Calculations on O-deficient, N-doped tetragonal HfO<sub>2</sub> (P42/nmc) with 3.12% N on anion sites and 1.56% compensating vacancies on O sites (clamped to the polar phase's (111) plane at 0% biaxial strain, in its own lowest orientation, Hf32O61N2 cell) with r²SCAN (remark: not checked against measurements; the tetragonal cell is distorted, and is tetragonal only on average) yield a ⟨ε<sub>∞</sub>⟩ of 4.80. Calculations on t-phase ZrO<sub>2</sub> (space group P42/nmc) (clamped to the polar phase's (101) plane at -2% biaxial strain, in its own lowest orientation) with r²SCAN (remark: not checked against measurements) yield a ⟨ε<sub>∞</sub>⟩ of 5.07. Calculations on polar orthorhombic Hf<sub>0.5</sub>Zr<sub>0.5</sub>O<sub>2</sub> whose cation sites are 6.25% Y and 3.12% Ge, with 1.56% of the O sites vacant to compensate (stress-free, one quasi-random Zr15Hf14Y2GeO63 cell) with r²SCAN (remark: not checked against measurements) yield a ⟨ε<sub>∞</sub>⟩ of 4.77. With r2SCAN+rVV10, we obtain for polar orthorhombic (Pca21) ZrO2 with Al on 6.25% of the cation sites, Gd on 6.25% of the cation sites and compensating vacancies on 3.12% of the O sites (stress-free, one quasi-random Zr28Al2Gd2O62 cell) (remark: not checked against measurements; a more distorted form of the stress-free polar phase is lower) a ⟨ε<sub>∞</sub>⟩ of 4.85. Calculations on Hf<sub>0.5</sub>Zr<sub>0.5</sub>O<sub>2</sub> in the monoclinic P21/c phase with cation-site fractions of 3.12% La and 3.12% Al and a compensating O-site vacancy fraction of 1.56% (stress-free, one quasi-random Hf15Zr15LaAlO63 cell) with HSE (remark: not checked against measurements) yield a ⟨ε<sub>∞</sub>⟩ of 4.34. Calculations on tetragonal P42/nmc ZrO<sub>2</sub> with Fe substituting 18.8% of the cation sites and charge-compensating vacancies on 4.69% of the O sites (stress-free, one quasi-random Zr26Fe6O61 cell) with HSE (remark: not checked against measurements; the tetragonal cell is distorted, and is tetragonal only on average) yield a ⟨ε<sub>∞</sub>⟩ of 4.77. Calculations on tetragonal P42/nmc ZrO<sub>2</sub> with Al substituting 6.25% of the cation sites and charge-compensating vacancies on 1.56% of the O sites (stress-free, one quasi-random Zr30Al2O63 cell) with r²SCAN (remark: not checked against measurements) yield a ⟨ε<sub>∞</sub>⟩ of 4.94. With HSE, we obtain for tetragonal (P42/nmc) ZrO2 with La on 12.5% of the cation sites and F on 6.25% of the anion sites (stress-free, one quasi-random Zr28La4O60F4 cell) (remark: not checked against measurements; the tetragonal cell is distorted, and is tetragonal only on average) a ⟨ε<sub>∞</sub>⟩ of 4.52. With HSE, we obtain for tetragonal P42/nmc Hf<sub>0.5</sub>Zr<sub>0.5</sub>O<sub>2</sub> with Fe substituting 18.8% of the cation sites and charge-compensating vacancies on 4.69% of the O sites (stress-free, one quasi-random Hf13Zr13Fe6O61 cell) (remark: not checked against measurements; the tetragonal cell is distorted, and is tetragonal only on average) a ⟨ε<sub>∞</sub>⟩ of 4.61. Calculations on tetragonal P42/nmc Hf<sub>0.5</sub>Zr<sub>0.5</sub>O<sub>2</sub> with Zn substituting 3.12% of the cation sites and charge-compensating vacancies on 1.56% of the O sites (clamped to the polar phase's (001) plane at +2% biaxial strain, in its own lowest orientation, one quasi-random Zr16Hf15ZnO63 cell) with DFT-LDA (remark: not checked against measurements; the tetragonal cell is distorted, and is tetragonal only on average) yield a ⟨ε<sub>∞</sub>⟩ of 5.25. With GGA-PBEsol, we obtain for polar orthorhombic Hf<sub>0.5</sub>Zr<sub>0.5</sub>O<sub>2</sub> whose cation sites are 3.12% Y and 3.12% Ga, with 1.56% of the O sites vacant to compensate (stress-free, one quasi-random Hf15Zr15YGaO63 cell) (remark: not checked against measurements) a ⟨ε<sub>∞</sub>⟩ of 5.26. With DFT-LDA, we obtain for W-doped monoclinic HfO<sub>2</sub> (P21/c) with 12.5% of cation sites doped and charge-compensating cation vacancies on 6.25% of cation sites (stress-free, one quasi-random Hf26W4O64 cell) (remark: not checked against measurements) a ⟨ε<sub>∞</sub>⟩ of 5.21.